Compound, Functional, Remark, Optical relative permittivity ε_opt, ε(0)
"amorphous silicon magnesium oxynitride (Mg/(Si+Mg) = 0.32, N/(N+O) = 0.4)", r²SCAN+rVV10, a learned potential made the glass, 3.07, 7.90
a-Si0.15Sb0.21Te0.64, r²SCAN+rVV10, a learned potential made the glass, 13.7, 32.3
a-ZrHfOx (Zr:Hf = 79:21), r²SCAN+rVV10, a learned potential made the glass, 4.64, 23.3
a-Si0.33S0.67, r²SCAN+rVV10, a learned potential made the glass, 3.52, 4.82
amorphous In46Al35Sn11Zn8 oxide, r²SCAN+rVV10, a learned potential made the glass, 3.80, 13.9
a-Ta0.77La0.12Al0.11O2.27, r²SCAN+rVV10, a learned potential made the glass, 3.98, 18.9
a-Hf0.58Zr0.42Ox, r²SCAN+rVV10, a learned potential made the glass, 4.46, 20.6
a-Hf0.58Ta0.3Si0.12O2.15, r²SCAN+rVV10, a learned potential made the glass, 3.99, 15.9
"amorphous silicon magnesium oxynitride (Mg/(Si+Mg) = 0.47, N/(N+O) = 0.41)", r²SCAN+rVV10, a learned potential made the glass, 3.17, 8.85
a-Hf0.94Nb0.06O2.03, r²SCAN+rVV10, a learned potential made the glass, 4.55, 20.3
a-Si0.52Ge0.34Al0.14O1.93, r²SCAN+rVV10, a learned potential made the glass, 2.42, 5.15
a-Zr0.58Bi0.19Ti0.16Hf0.07O1.905, r²SCAN+rVV10, a learned potential made the glass, 4.96, 25.9
a-Si0.38Se0.62, r²SCAN+rVV10, a learned potential made the glass, 4.86, 6.33
a-B0.7P0.3O1.8, r²SCAN+rVV10, a learned potential made the glass, 2.30, 4.16
"amorphous silicon boron aluminum calcium oxynitride (B/(Si+B+Al+Ca) = 0.19, Al/(Si+B+Al+Ca) = 0.08, Ca/(Si+B+Al+Ca) = 0.06, N/(N+O) = 0.55)", r²SCAN+rVV10, a learned potential made the glass, 3.21, 7.24
a-Zn0.64In0.18Sn0.18O1.27, r²SCAN+rVV10, a learned potential made the glass, 4.40, 15.3
a-Al0.41B0.37Mg0.22O1.39, r²SCAN+rVV10, a learned potential made the glass, 2.56, 7.18
a-In0.41Sn0.23Ga0.19W0.17O1.87, r²SCAN+rVV10, a learned potential made the glass, 4.19, 15.5
amorphous In72Zn17Al11 oxide, r²SCAN+rVV10, a learned potential made the glass, 4.27, 16.1
"amorphous hafnium scandium oxynitride (Sc/(Hf+Sc) = 0.18, N/(N+O) = 0.24)", r²SCAN+rVV10, a learned potential made the glass, 5.16, 23.6
a-Ga0.89Sn0.11O1.55, r²SCAN+rVV10, a learned potential made the glass, 3.69, 12.1
a-Ti0.6Bi0.4O1.8, r²SCAN+rVV10, a learned potential made the glass, 5.54, 34.7
amorphous Si66Ba18Al16 oxynitride with 59% N, r²SCAN+rVV10, a learned potential made the glass, 3.48, 9.97
amorphous Al52Hf38Si10 oxynitride with 50% N, r²SCAN+rVV10, a learned potential made the glass, 4.52, 15.3